Te4O9 (space group R-3) / r²SCAN / bulk elastic modulus: 41 GPa
LiRb2AsO4 (space group Cmc21) / AFQMC on cohesion (with the RPA's size correction) / cohesive energy from auxiliary-field quantum Monte Carlo: 4.15 eV atom⁻¹ / ratio of the correlation contribution to the total cohesive energy: 44 %